{"formula": "ScInAl2O6", "sg": "R3", "case": "Hf substituting for Sc, 1 in 4", "xc": "PBE", "unit-cell parameter a [Å]": 5.180, "c [Å]": 13.41, "mean dopant-site bond length (CN = 6) [Å]": 2.126, "per-atom volume change ΔV/V0 [%]": 0.866}
{"formula": "CeFeSi", "sg": "P4/nmm", "case": "(100) surface, 4.0 Å film", "xc": "PBEsol", "surface energy [J m⁻²]": 1.49}
{"formula": "TiAl2N3", "sg": "Pmmn", "case": "(010) surface, 6.1 Å film", "xc": "PBEsol", "surface energy [J m⁻²]": 1.59}
{"formula": "Ni₅Pd", "case": "(100)-cut slab, ≈8-Å-thick layer, film plane {110} in the underlying cubic frame", "xc": "PBE+rVV10L", "workfunction [eV]": 4.63}
{"formula": "AsIn₃PSb", "sg": "P3m1", "case": "(11-20) slab, 4.4 Å thick layer", "xc": "PBE+D3", "remark": "doubtful: it includes the strain energy of another functional's geometry", "surface energy [J m⁻²]": 0.50}
{"formula": "Al₂CoRu", "sg": "P4/mmm", "case": "(110) slab, 6.2 Å thick layer", "xc": "PBEsol", "density of electronic states g(E) within roughly 0.2 eV on either side of the Fermi level [states/eV per atom]": 1.091}
{"formula": "GaAlN2", "sg": "P3m1", "case": "P substituting for N (next to 3 Al and 1 Ga), 1 in 18", "xc": "SevenNet-0+D3(BJ) (machine-learned potential)", "energy of substitution [eV]": 4.44}
{"formula": "hexagonal diamond Sn", "sg": "P6₃/mmc", "xc": "PBE+D3", "remark": "doubtful", "density of electronic states g(E) within roughly 0.2 eV on either side of the Fermi level [states/eV per atom]": 0.044}